First-principles data

| Formula | Space group | Theory | Remark | Result |
|---|---|---|---|---|
| C2H14F4O5TeZr | P-1 | rVV10 | doubtful | mh* (harmonic average over directions) 6.933 m₀ |
| SnTiBr6 | Fm-3m | r2SCAN meta-GGA | doubtful | CBM effective mass 2.62 m₀ |
| MnP-type IrSi | Pnma | MN15-L | - | DOS within ~0.4 eV of EF 0.403 states/eV per atom |
| Sn4NO | I4_1md | PET-OMat-S (machine-learned potential) | without LO-TO splitting | highest optical phonon frequency at Γ 356 cm⁻¹ |